DFT results

## BaIr2P2 (space group P3_221, no. 154)
r2SCAN results
energy of formation: -0.98 eV per atom

## Ti11Ta7Sn9C12 (space group Cm)
r2SCAN results
energy of formation: -0.70 eV per atom

## NaC6Sb3 (space group P-3m1, no. 164)
r2SCAN results
energy of formation: -0.03 eV per atom

## Y2Ge3O9 (space group P6_3/m, no. 176)
r2SCAN results
energy of formation: -2.53 eV per atom

## KSnP (space group P6_3mc, no. 186)
r2SCAN results
energy of formation: -0.44 eV per atom

## Ag15Ge2P15N32 (space group P1)
r²SCANh results
energy of formation: -0.15 eV per atom

## Ti6InGa2 (space group C2/m)
r2SCAN results
energy of formation: -0.36 eV per atom

## UB6O12 (space group R-3, no. 148)
r2SCAN results
energy of formation: -2.62 eV per atom

## SrNb2O4 (space group Pmmn)
r2SCAN results
energy of formation: -2.89 eV per atom

## CsRh8Be2Al4Te2 (space group P4/mmm)
r2SCAN results
energy of formation: -0.88 eV per atom

## Ti8MoC6Sb2 (space group Cm)
r2SCAN results
energy of formation: -0.80 eV per atom

## Ba2LaC10O3 (space group Pmmn, no. 59)
r2SCAN results
energy of formation: -1.12 eV per atom